## amorphous InGaZnO4 with a low mass density of 4.75 g cm⁻³, O atom (bonded to 2 Ga and 1 Zn; 3.76 Å from the defect) at interstitial H (charge -1; as a hydroxyl; nearest metals Zn at 2.5 Å, In at 2.7 Å, In at 2.7 Å, Ga at 2.9 Å and Ga at 3.6 Å)
HSE06 on r²SCAN geometries results
remark: such values missed their lab check; a learned potential made the glass; it may ionize in a larger cell; metals trap two of the electrons, and in HSE06 such forms are almost never as stable as charge +1
nuclear quadrupole coupling constant C_Q of ¹⁷O: -4.66 MHz